Calculated properties

At the optB88-vdW//rev-vdW-DF2 level, N₂H₄* decomposition to 2 NH₂* on the (110) surface of molybdenum already carrying 1.7 cyclopentadienyl (Cp) groups per square nanometer (slab cell with a surface area of 1.75 nm²) (remark: the same calculation in rev-vdW-DF2 missed its lab check on clean surfaces' barriers; any barrier to entering the layer is left out) shows an Ea,app (from the gas-phase reactant) of -1.22 eV.